DFT results

We ran rVV10 on C22H12N2O2S (P-1, No. 2) (at 1 GPa) and found that its theoretical band gap is 0.81 eV.